DFT results

When V$_{2}$GaC (P6$_{3}$/mmc, #194) (-1% (0001) biaxial strain) is calculated with CHGNet 0.3.0 (machine-learned potential), the volume is 12 Å³/atom.

When Sn$_{2}$Se$_{3}$ (R$\bar{3}$m, #166) (using the Sn$_{2}$Te$_{3}$ cell parameters) is calculated with HSE06, the calculated band gap is 0.0 eV.